Computed values

cluster of 6 Ni atoms on a MoTe2 monolayer, lowest flat-lying form / r²SCAN+rVV10 (remark: an atom lies within the surface; the flat form isn't level) / shortest Ni-Ni distance within the cluster: 2.20 Å / shortest distance to a surface Mo atom: 2.38 Å / net Bader charge on the cluster: -0.21 e / net Hirshfeld spin moment on the cluster: 2.2 μB / adhesion energy against the free cluster frozen in this shape (positive if bound): 6.61 eV
cluster of 5 Ni atoms on Pt(111), lowest flat-lying form / r²SCAN+rVV10 / shortest Ni-Ni distance within the cluster: 2.42 Å / shortest distance to a surface Pt atom: 2.43 Å / net Bader charge on the cluster: 1.52 e / net Hirshfeld spin moment on the cluster: 5.5 μB / adhesion energy against the free cluster frozen in this shape (positive if bound): 12.79 eV
cluster of 5 Ni atoms on Ir(111), lowest heaped or upright form / r²SCAN+rVV10 / shortest Ni-Ni distance within the cluster: 2.32 Å / shortest distance to a surface Ir atom: 2.42 Å / net Bader charge on the cluster: 0.94 e / net Hirshfeld spin moment on the cluster: 5.0 μB / adhesion energy against the free cluster frozen in this shape (positive if bound): 10.99 eV